DFT results

| crystal | symmetry | case | functional | result |
|---|---|---|---|---|
| D019 MoCo3 | P63/mmc | Hf substituting for Mo, 1 in 6 | PET-OMat-S (machine-learned potential) | energy of substitution -0.74 eV |
| SnIn3Pt2Ca2 | Cm, No. 8 | - | hybrid DFT (HSE06) | mean density of states in a window of roughly ±0.4 eV centred on EF 0.307 states/eV per atom |